DFT results

r2SCAN+rVV10 run on Pm-3m HfRu(111) on Fm-3m Rb2O(111) (remark: this method failed a lab check: work of separation) finished: interface separation energy = 2.01 J m-2
r2SCAN+rVV10 with HSE06 band edges run on YOF (0001) (R-3m) on a CaZnF4 (112) (I41/a) substrate finished: valence band discontinuity ΔE_v (positive if higher in YOF) = 2.35 eV, conduction band discontinuity ΔE_c (positive if higher in YOF) = 1.18 eV
r2SCAN+rVV10 with HSE06 band edges run on Immm CsO(010) on Fd-3m Si(111), fit 4 finished: valence band discontinuity ΔE_v (positive if higher in CsO) = -0.233 eV, conduction band discontinuity ΔE_c (positive if higher in CsO) = 1.88 eV
r2SCAN+rVV10 with HSE06 band edges run on HfO2 (111) (Fm-3m) on a CuI (10-10) (P63mc) substrate finished: valence band discontinuity ΔE_v (positive if higher in HfO2) = -2.97 eV, conduction band discontinuity ΔE_c (positive if higher in HfO2) = -0.136 eV
r2SCAN+rVV10 run on P4mm PbTiO3(210) on Pnma LaScO3(111) finished: interface separation energy = 2.55 J m-2, shortest nearest-neighbor distance across the interface = 1.85 Å, interface dipole = 1.21 eV
r2SCAN+rVV10 with HSE06 band edges run on TiS2 (0001) (P-3m1) on a WSe2 (0001) (P63/mmc) substrate finished: valence band discontinuity ΔE_v (positive if higher in TiS2) = -0.0306 eV, conduction band discontinuity ΔE_c (positive if higher in TiS2) = -0.832 eV
r2SCAN+rVV10 with HSE06 band edges run on P63mc CdSe(10-10) on F-43m SiC(100), fit 2 finished: valence band discontinuity ΔE_v (positive if higher in CdSe) = 0.252 eV, conduction band discontinuity ΔE_c (positive if higher in CdSe) = -0.514 eV
r2SCAN+rVV10 with HSE06 band edges run on ThCl4 (100) (I41/amd) on a Bi2Al4O9 (001) (Pbam) substrate finished: valence band discontinuity ΔE_v (positive if higher in ThCl4) = -0.865 eV, conduction band discontinuity ΔE_c (positive if higher in ThCl4) = 0.354 eV
r2SCAN run on rhombohedral MgNi4Ga3 (space group R-3m) finished: mean atomic volume = 12.3 Å³ per atom
r2SCAN+rVV10 run on P63/mmc Mg(10-10) on Pm-3n Nb3Ge(100), fit 2 finished: interface separation energy = 2.58 J m-2, shortest nearest-neighbor distance across the interface = 2.56 Å, junction contact potential = -0.322 eV
r2SCAN+rVV10 run on Th (111) (Fm-3m) on ThNi2 (0001) (P6/mmm) finished: interface separation energy = 4.04 J m-2, shortest nearest-neighbor distance across the interface = 2.68 Å, junction contact potential = -0.925 eV
r2SCAN+rVV10 with HSE06 band edges run on PtSTe/HfNCl vdW heterojunction finished: conduction band discontinuity ΔE_c (positive if higher in PtSTe) = 0.399 eV
r2SCAN+rVV10 with HSE06 band edges run on SiTe2 (01-11) (P-3m1) deposited on LaCuO2 (01-12) (R-3m) (remark: this method failed a lab check: a barrier's change between two metals on one substrate) finished: Φ_Bn = 2.63 eV, Φ_Bp = 1.18 eV
r2SCAN+rVV10 with HSE06 band edges run on Zr3GeO8 (101) (I-42m) on a Ga2AsP (100) (P-4m2) [zincblende (110)] substrate finished: valence band discontinuity ΔE_v (positive if higher in Zr3GeO8) = -3.59 eV, conduction band discontinuity ΔE_c (positive if higher in Zr3GeO8) = 0.363 eV
r2SCAN+rVV10 run on Te2O5 (001) (P21) on La2Pd2O5 (110) (P42/m) finished: interface separation energy = 1.36 J m-2, shortest nearest-neighbor distance across the interface = 2.08 Å
r2SCAN+rVV10 run on P-6m2 WC(11-20) on P-62m Pd2Ge(11-21) finished: interface separation energy = 3.50 J m-2, shortest nearest-neighbor distance across the interface = 2.05 Å, junction contact potential = -0.301 eV